First-principles data

Calculations on Ti(CH3CH(CH3)O)(NH) adsorbed on N/Ti-terminated TiN(100) with rev-vdW-DF2 yield a shortest bond from adsorbate Ti to surface N of 1.89 Å, a shortest bond from adsorbate Ti to surface Ti of 2.83 Å, a shortest bond from adsorbate O to surface Ti of 2.20 Å, a shortest bond from adsorbate N to surface Ti of 2.06 Å, a C-C bond length within the adsorbate of 1.52 Å and a Ti-O bond length within the adsorbate of 1.95 Å.